Simulation summary

## amorphous InGaZnO4 (a-InGaZnO4), Ga atom (bonded to 4 O at 1.81 to 1.87 Å) (the higher in coupling of 2 such), undefected host, quenched structure no. 5
r²SCAN results
remark: such values missed their lab check; a learned potential made the glass
NQCC C_Q for Ga-71: 16.8 MHz
η (EFG): 0.47